{"compound": "gas-phase reaction In(vinyl)Cl2 → InHCl2 + C2H2", "method": "CCSD(T)//PBE0-D3(BJ)", "remark": "not checked against measurements", "reaction enthalpy at 298 K [kJ/mol]": 160.2}
{"compound": "gas-phase reaction SnCl3(OMe) → SnCl2(OMe) + Cl", "method": "ωB97M(2)//PBE0-D3(BJ)", "bond dissociation enthalpy at 298 K [kJ/mol]": 355.5}
{"compound": "wurtzite aluminum nitride", "space_group": "P63mc, No. 186", "system": "Mn_Al center, charge state 0, 4 unpaired spins, defect concentration 1e20 cm⁻³, isotropic average", "method": "HSE06 (partly with r2SCAN force constants) + T-matrix and Boltzmann transport", "remark": "the same calculation in r2SCAN missed its lab check; leaves out scattering by the defect's spin or reorientation", "lattice thermal conductivity at 200 K [W/(m K)]": 217, "lattice thermal conductivity at 400 K [W/(m K)]": 116, "lattice thermal conductivity at 600 K [W/(m K)]": 81.7}
{"compound": "eta2-CuAl", "method": "TASK", "remark": "not checked against measurements", "product ρλ of resistivity and mean free path (constant mean free path, xx, along a) [×10⁻¹⁶ Ω m²]": 15.1, "product ρλ of resistivity and mean free path (constant mean free path, yy, along b) [×10⁻¹⁶ Ω m²]": 11.3, "product ρλ of resistivity and mean free path (constant mean free path, zz) [×10⁻¹⁶ Ω m²]": 12.1, "product ρλ of resistivity and mean free path (constant mean free path, xz) [×10⁻¹⁶ Ω m²]": 1.94, "product ρλ of resistivity and mean free path (constant mean free path, averaged over directions) [×10⁻¹⁶ Ω m²]": 12.5}
{"compound": "nitrogen substituting for oxygen in amorphous gallium zinc oxide with Ga:Zn = 5:1", "system": "O site with O–Ga bonds of 1.83, 1.84 and 1.92 Å before defect formation, εF at the CBM, μ = ½E(N2) and ½E(O2)", "method": "DFT-r2SCAN", "remark": "a learned potential made the glass; not checked against measurements, and a related check on crystals missed; a single hole may be bound too weakly; one site in one model", "formation energy (charge 0) [eV]": 4.68}
{"compound": "atomic N on the Si-terminated MnP-type RhSi(011) surface", "system": "axes b < a < c, 1.3 N atoms/nm², most stable site", "method": "rev-vdW-DF2", "vibrational frequency of N in the fixed host (lowest of three modes) [cm⁻¹]": 261, "vibrational frequency of N in the fixed host (middle of three modes) [cm⁻¹]": 445, "vibrational frequency of N in the fixed host (highest of three modes) [cm⁻¹]": 555}
{"compound": "amorphous InGaZnO_x (In/Ga/Zn molar ratio 1/4/1)", "system": "O atom (bonded to 3 Ga; 3.65 Å from the defect) at interstitial H (charge -1; as a hydroxyl; nearest metals Ga at 2.4 Å, Zn at 2.6 Å, In at 2.8 Å, In at 2.9 Å and Ga at 3.2 Å)", "method": "LAK on r2SCAN geometries", "remark": "such values missed their lab check; a learned potential made the glass; metals trap two of the electrons, and in HSE06 such forms are almost never as stable as charge +1", "quadrupole coupling C_Q of ¹⁷O [MHz]": 3.69}
{"compound": "amorphous Si3N4 with 4.3×10¹⁴ cm⁻² NH2 and 4.3×10¹⁴ cm⁻² NH", "system": "(benzene)(1,3-cyclohexadiene)ruthenium adsorbed on a full inhibitor layer of acetic acid (bound by AcOH + NH2* → C2H3O2* + NH3; 4.3 per nm²), supercell area 1.16 nm², p_gas = 10 Pa", "method": "transition-state theory on r2SCAN+rVV10", "remark": "not checked against measurements; one patch of a glass that a learned potential made; the slab has a lower form; with estimated vibrations", "log10 of the equilibrium fractional coverage by the intact molecule, ignoring reactions (250 °C)": -7.1}
{"compound": "3C-silicon carbide", "system": "Cl_C center, charge state +3", "method": "DFT-HSE06", "remark": "from a small supercell, whose images affect the defect strongly", "distance from Cl to Si (the 4 nearest Si) [Å]": 2.26, "stretching force constant between Cl and Si (the 4 nearest Si) [eV/Å²]": 3.1}
{"compound": "gas-phase reaction Bi(NMe2)3 → Bi(NMe2)2 + NMe2", "method": "PBE0-D3(BJ)", "remark": "not checked against measurements", "bond dissociation enthalpy at 298 K [kJ/mol]": 179.0, "reaction entropy at 298 K and 1 bar [J/(mol K)]": 202}
{"compound": "C substituting for Si at the Σ3 (112)[1-10] symmetric tilt grain boundary in fluorite CoSi2", "system": "solute coverage 2.89 atoms/nm²", "method": "LAK + Landauer transport", "remark": "the same calculation in r2SCAN missed its lab check on pure metals' clean boundaries; the solute changed the boundary's structure; may not be converged", "specific resistance added to the clean boundary's [fΩ m²]": 1.05, "specific resistance [fΩ m²]": 2.86, "mean electron reflection probability [%]": 69.8, "Landauer conductance per area [×10¹⁵ S/m²]": 0.2440}
{"compound": "α-quartz SiO2", "space_group": "P3221", "system": "Al on Si's site next to Ge on Si's site, charge 0, spin 1/2, about C1 symmetry, nucleus: O with 1 Si at 1.59 Å and 1 Al at 1.69 Å, 2.72 Å from the atom with the most spin", "method": "PBEsol on HSE06 geometries", "remark": "HSE06, which gave the structure, may spread the hole too far", "isotropic ¹⁷O hyperfine coupling a [MHz]": -2.33, "axial ¹⁷O hyperfine coupling b (A∥ = a + 2b) [MHz]": -15.7, "quadrupole coupling eQVzz/h of ¹⁷O [MHz]": -2.90, "net spin on the atom (in its Voronoi cell) [electrons]": 0.102}
{"compound": "amorphous In-Zn oxide (In:Zn = 1:3)", "system": "O atom (bonded to 2 In and 2 Zn; 3.41 Å from the defect) at interstitial H (charge -1; as H on metal; nearest metals Zn at 1.6 Å, Zn at 1.8 Å, Zn at 1.8 Å, Zn at 2.5 Å and Zn at 3.3 Å)", "method": "HSE06 on r2SCAN geometries", "remark": "such values missed their lab check; a learned potential made the glass; usually not the lowest form at this charge", "quadrupole coupling C_Q of ¹⁷O [MHz]": 1.38}
{"compound": "In-Ga-O in the amorphous phase (In:Ga at. ratio 2:1)", "system": "In atom (bonded to 6 O; 2.86 Å from the defect) at interstitial H (charge +1; as a hydroxyl; nearest metals Ga at 2.5 Å, Ga at 2.6 Å, Ga at 2.6 Å, In at 2.8 Å and In at 2.9 Å)", "method": "DFT-r2SCAN", "remark": "such values missed their lab check, which had only other elements; a learned potential made the glass", "quadrupole coupling C_Q of ¹¹⁵In [MHz]": 209, "field-gradient asymmetry η": 0.67}
{"compound": "wurtzite gallium nitride", "space_group": "P63mc, No. 186", "system": "Fe_i center, charge +3, spin 5/2, about C3v symmetry, nucleus: Ga with 4 N at 1.93 to 2.05 Å, 3.99 Å from the atom with the most spin, mean of 3 alike", "method": "DFT-HSE06", "remark": "the isotropic part lacks core polarization", "isotropic ⁶⁹Ga hyperfine coupling a [MHz]": 9.46, "axial ⁶⁹Ga hyperfine coupling b (A∥ = a + 2b) [MHz]": 1.92}
{"compound": "low-density amorphous structure of InGaZnO4 at 5.53 grams per cubic centimetre", "system": "H atom (neighbours Zn at 1.82 Å (which has 3 O), In at 1.90 Å (4 O); nearest O at 2.58 and 2.73 Å) at an O vacancy holding one H (charge +1; as H on metal; the missing O was bonded to 1 In, 1 Ga and 1 Zn; nearest metals Zn at 1.9 Å, In at 2.1 Å, Ga at 2.7 Å, Zn at 3.4 Å and Zn at 3.4 Å)", "method": "HSE06 on r2SCAN geometries", "remark": "such values missed their lab check, which had only other elements; a learned potential made the glass; includes a lasting rearrangement of the glass", "quadrupole coupling C_Q of ²H [MHz]": 0.051, "field-gradient asymmetry η": 0.24}
{"compound": "amorphous InGaZnO_x (In/Ga/Zn molar ratio 5/1/3)", "system": "In atom (with a share of the trapped electrons; neighbours O at 2.15, 2.19, 2.23 and 2.34 Å; nearest metal Zn at 2.61 Å; 3.88 Å from the defect) at interstitial H (charge -1; as a hydroxyl; nearest metals Zn at 2.3 Å, Zn at 2.6 Å, Zn at 2.6 Å, In at 2.7 Å and Ga at 3.0 Å)", "method": "LAK on r2SCAN geometries", "remark": "such values missed their lab check, which had only other elements; a learned potential made the glass; it may ionize in a larger cell; metals trap two of the electrons, and in HSE06 such forms are almost never as stable as charge +1", "quadrupole coupling C_Q of ¹¹⁵In [MHz]": -183, "field-gradient asymmetry η": 0.13}
{"compound": "monoclinic HfO2", "space_group": "P21/c", "system": "F on O's site next to a vacancy of O, in the lowest form on its migration path", "method": "DD-r2SCAN", "remark": "a rival form or path lies close; not checked against measurements", "relaxation volume (charge +1, Fermi level at the valence band top) [Å³]": -2.2, "relaxation volume (charge +1, Fermi level at the conduction band bottom) [Å³]": -0.9}
{"compound": "zinc-blende SiGe", "system": "C_Si-v_Si pair, an ordered alloy, charge -1, spin 1/2, about Cs symmetry, nucleus: Si with 4 Ge at 2.39 to 2.45 Å, 2.42 Å from the atom with the most spin, mean of 2 alike", "method": "DD-PBE0 on HSE06 geometries", "remark": "the ground state is unsure; may be spin-contaminated", "net spin on the atom (in its Voronoi cell) [electrons]": 0.029}
{"compound": "elementary step CH3CC* → CH3C* + C* on the Al-terminated (110) surface of γ-phase TiAl", "method": "r2SCAN+rVV10//rev-vdW-DF2", "remark": "the same calculation in rev-vdW-DF2 missed its lab check; the slab's lower magnetic state isn't used", "activation barrier from the adsorbed reactant [eV]": 1.28}
{"compound": "Zr(CH3NCH2)(N(CH3)2) adsorbed on Si-terminated ZrSi2(021) (axes c < a < b)", "method": "RPBE//rev-vdW-DF2", "remark": "the same calculation in rev-vdW-DF2 missed its lab check", "formation energy (against Zr(s), CH4(g), NH3(g) and H2(g)) [eV]": 3.28}
{"compound": "amorphous InGaZnO_x (In/Ga/Zn molar ratio 3/1/2)", "system": "In atom (bonded to 6 O; 3.44 Å from the defect) at an O vacancy holding one H (charge +1; as H on metal; the missing O was bonded to 3 In and 1 Zn; nearest metals Zn at 1.7 Å, In at 2.2 Å, In at 2.5 Å, In at 2.6 Å and In at 3.4 Å)", "method": "HSE06 on r2SCAN geometries", "remark": "such values missed their lab check, which had only other elements; a learned potential made the glass; includes a lasting rearrangement of the glass", "quadrupole coupling C_Q of ¹¹⁵In [MHz]": 152}
{"compound": "gaseous MoCpMe(CO)", "system": "name: carbonyl(cyclopentadienyl)(methyl)molybdenum", "method": "ωB97M-V//ωB97X-D3(BJ)", "Mo 4d share of the extra electron's orbital in the relaxed anion [%]": 65, "C 2p share of the extra electron's orbital in the relaxed anion [%]": 16, "O 2p share of the extra electron's orbital in the relaxed anion [%]": 13, "root-mean-square radius of the extra electron's orbital in the relaxed anion [Å]": 1.8}
{"compound": "sublimation 1/2 Ga2(NEt2)2(tBu)2Cl2(s) → GaC8ClH19N(g)", "system": "molecular solid, P-1, 1 f.u. per primitive cell", "method": "r2SCAN-D4//rev-vdW-DF2", "remark": "the same calculation in rev-vdW-DF2 missed its lab check on differences between like compounds", "static sublimation energy (no vibrations) [kJ/mol]": 170.4, "sublimation enthalpy at 298 K [kJ/mol]": 164.7}
{"compound": "lone iron atom on a free-standing one-layer 1T-HfSe2 membrane with one missing Se atom in the top face", "method": "rev-vdW-DF2 on r2SCAN+rVV10 geometries", "remark": "the same calculation in r2SCAN+rVV10 missed its lab check", "binding energy (at its deepest site, against the free atom, positive if bound) [eV]": 3.91, "energy relative to the free atom (at the transition state for passing through) [eV]": -2.75, "energy relative to an adatom on the pristine sheet (at its deepest site) [eV]": -0.25, "energy relative to an adatom on the pristine sheet (at the transition state for passing through) [eV]": 0.92}
{"compound": "Sr adatom on a free-standing 1H-WS2 monolayer with a V_S2 column vacancy (top and bottom S of the same column missing)", "method": "r2SCAN+rVV10", "remark": "not checked against measurements", "barrier to pass through the sheet from where it lands [eV]": 8.50}
{"compound": "gas-phase dissociative ionization e⁻ + TiMeF → TiF⁺ + CH3 + 2 e⁻", "method": "PBE0-D3(BJ)//ωB97X-D3(BJ)", "remark": "not checked against measurements", "thermochemical threshold energy at 0 K [eV]": 9.66}
{"compound": "gas-phase reaction BMe2(NHEt) → BMe2(NH2) + C2H4", "method": "transition-state theory on ωB97M-V//PBE0-D3(BJ)", "remark": "not checked against measurements", "log10 of the high-pressure rate constant in s⁻¹ (200 °C)": -25.6, "log10 of the high-pressure rate constant in s⁻¹ (300 °C)": -18.8, "log10 of the high-pressure rate constant in s⁻¹ (400 °C)": -13.9}
{"compound": "beta-gallium(III) oxide", "space_group": "C2/m, No. 12", "system": "Ta_Ga center, Ga_oct site, defect charge +2", "method": "DFT-HSE06", "distance from Ta to O (the 5th to 6th nearest O) [Å]": 2.07, "stretching force constant between Ta and O (the 5th to 6th nearest O) [eV/Å²]": 4.1}
{"compound": "Ga-Zn-O in the amorphous phase (Ga:Zn at. ratio 1:5)", "system": "O atom (bonded to 1 Ga and 3 Zn at 1.83 to 2.10 Å), defect-free quenched configuration #2", "method": "r2SCAN with semicore states", "remark": "such values missed their lab check; a learned potential made the glass", "quadrupole coupling C_Q of ¹⁷O [MHz]": -2.48}
{"compound": "the reaction MoO2(C2H5)I* + H* → MoO2I* + C2H6* on Mo(110)", "method": "rev-vdW-DF2", "remark": "this method puts whole depositions too far uphill; a bond is so stretched that an adsorbate may be little more than its pieces", "reaction energy (each species adsorbed separately) [eV]": 0.25}
{"compound": "Al0.75Sc0.25N (wurtzite), Hf content 6.25% of cation sites, compensating cation vacancies 2.08% of cation sites", "system": "(0001) film, 0% biaxial strain, one Al32Sc12Hf3N48 SQS, single-domain", "method": "r2SCAN+rVV10", "clamped-ion piezoelectric constant e33 [C/m²]": -0.42, "internal-strain part of the piezoelectric constant e33 [C/m²]": 3.13, "clamped-ion elastic constant C33 [GPa]": 378}